Simulation summary

We ran PET-OMAD-S (machine-learned potential) on trigonal ZrWVC₃ (P3m1) (remark: without LO-TO splitting) and found that its highest zone-center phonon is 700 cm⁻¹.
When trigonal ordered GaSe₀.₂₅S₀.₇₅ (P3m1) (under biaxial strain of -0.75% in the (0001) plane) is calculated with PBE0@PBE, the calculated smallest direct gap is 3.065 eV.
When orthorhombic In₂AlGaP₃As (Pmm2) (at a pressure of 1 GPa) is calculated with DFT-PBE (remark: doubtful), the mean electronic relative permittivity is 10.79 and the long-wavelength refractive index (mean over directions) is 3.285.
When tetragonal Ni₉Sn₂Sb (I4/mmm) is calculated with SevenNet-l3i5 (machine-learned potential) (remark: without LO-TO splitting), the highest zone-center phonon is 235 cm⁻¹.
When tetragonal CsK₂VF₇ (P4/mbm) is calculated with DFT (r2SCAN), the magnetic moment is 0.1 μB per atom.
When hexagonal ordered MoS₀.₅Se₁.₅ (P6̄m2) is calculated with r²SCAN+D3(BJ), the volume is 20 Å³ per atom.
We ran optB88-vdW on monoclinic Cd₂ZnCl₆ (C2/m) and found that its electron effective mass is 0.37 electron masses.
We ran PBE+D3(BJ) on monoclinic ordered MoS₀.₂₅Se₁.₇₅ (Cm) (at a pressure of 4 GPa) and found that its volume is 18 Å³ per atom.
We ran PET-OMat-S (machine-learned potential) on tetragonal K₂NiO₂ (I4/mmm) (under biaxial strain of -1% in the (001) plane) and found that its energy relative to the unstrained cell is 0.622 meV/atom and its mean in-plane stress, positive in tension is -0.502 GPa.
We ran DFT-PBE on hexagonal NiS (P6₃/mmc) (same cell size and shape as CuS) and found that its magnetic moment is 0.3 μB per atom.
We ran PBE+D3 on a sheet of SnO (-1.6% biaxial strain in its plane) and found that its ionization energy is 5.3 eV.
We ran DFT (r2SCAN) on a sheet of WVTe4 and found that its mean distance to the nearest neighbour is 2.716 Å, its height between the outermost atoms is 4.141 Å, its lattice constant a is 3.337 Å, its lattice constant b is 6.393 Å and its mean distance from the V site to its 8 nearest neighbours is 2.767 Å.